Computed values

With r²SCAN, we obtain for BeCd₃S₄ (No. 121) a square root of the c-axis mean-square displacement (MSD) of Cd at 298 K of 0.119 Å, a u_rms of Cd perpendicular to c at 298 K of 0.118 Å, a square root of the c-axis mean-square displacement (MSD) of Be at 298 K of 0.104 Å, a u_rms of Be perpendicular to c at 298 K of 0.105 Å, a square root of the c-axis mean-square displacement (MSD) of S at 298 K of 0.101 Å and a u_rms of S perpendicular to c at 298 K of 0.100 Å.
With r²SCAN, we obtain for YBO₃ (No. 2) (temperature: 300 K) a phonon frequency at which cumulative κ_lat reaches 50% of the total of 77 cm⁻¹ and a phonon frequency at which cumulative κ_lat reaches 90% of the total of 207 cm⁻¹.